formula  space group  case  theory  remark  result
hexagonal yttrium disilicide  -  +3.6% [1$\bar{1}$00] uniaxial strain, lateral dimensions fixed  PBEsol  doubtful  strain energy per atom 6.244 meV/atom
InAl$_3$As$_4$  P$\bar{4}$3m, No. 215  -0.8% strain applied along the [001] axis  r2SCAN  -  strain energy per atom 0.350 meV/atom; uniaxial stress (tension positive) -0.570 GPa
GeSi7  P-43m  +1.2% uniaxial strain along [111]  PBEsol  -  strain energy per atom 1.551 meV/atom; uniaxial stress (tension positive) 2.041 GPa
Rb$_2$CdF$_4$  I4/mmm, No. 139  (001) biaxial strain, ε = -0.8%  PBEsol  -  strain energy per atom 0.619 meV/atom; mean in-plane stress (negative in compression) -0.646 GPa
rock-salt calcia  -  (111) biaxial strain, ε = +0.8%  r2SCAN  -  strain energy per atom 1.346 meV/atom; mean in-plane stress (negative in compression) 1.941 GPa
sodium cadmium orthophosphate  I$\bar{4}$, No. 82  (100)-plane biaxial strain: +3%, cell clamped out of plane  r2SCAN  -  strain energy per atom 9.634 meV/atom; mean in-plane stress (negative in compression) 3.131 GPa
MgAgAs-type ScAuSn  -  -1% strain applied along the [001] axis  PBEsol  -  strain energy per atom 0.740 meV/atom; uniaxial stress (tension positive) -1.014 GPa
10H-carborundum  P3m1, No. 156  -1% strain applied along the [0001] axis  SevenNet-l3i5 (machine-learned potential)  -  strain energy per atom 1.356 meV/atom; uniaxial stress (tension positive) -4.163 GPa
K2NiF4-type Rb2MgF4  I4/mmm  +3% uniaxial strain along [100]  r2SCAN+D3(BJ)  -  strain energy per atom 2.982 meV/atom; uniaxial stress (tension positive) 2.182 GPa
InAl2PAs2  I-4m2  -1% uniaxial strain along [110]  TM  -  strain energy per atom 0.487 meV/atom; uniaxial stress (tension positive) -0.636 GPa
4H-zinc(II) sulfide  -  (0001) biaxial strain, ε = +1.2%  PBEsol  -  strain energy per atom 2.444 meV/atom; mean in-plane stress (negative in compression) 1.834 GPa
aluminum monophosphide  P4$_2$/mnm, No. 136  +3% [001] uniaxial strain, lateral dimensions fixed  GFN1-xTB (tight binding)  -  strain energy per atom 7.381 meV/atom; uniaxial stress (tension positive) 3.448 GPa
KTlCu$_4$Nb$_2$S$_8$  Pm, No. 6  (100) biaxial strain, ε = +2%  PBEsol  -  strain energy per atom 2.151 meV/atom; mean in-plane stress (negative in compression) 0.695 GPa
Sn$_3$GeS$_2$Se$_6$  P3m1, No. 156  (0001) biaxial strain, ε = +1.6%  LDA  -  strain energy per atom 4.018 meV/atom; mean in-plane stress (negative in compression) 1.450 GPa
rhombohedral barium titanium oxide  -  +1.5% strain applied along the [11$\bar{2}$0] axis  vdW-DF3-opt2  -  strain energy per atom 1.224 meV/atom; uniaxial stress (tension positive) 2.126 GPa
CsRb$_2$KS$_2$  P$\bar{4}$m2, No. 115  +3.6% strain applied along the [100] axis  PBEsol+D3(BJ)  -  strain energy per atom 2.706 meV/atom; uniaxial stress (tension positive) 0.685 GPa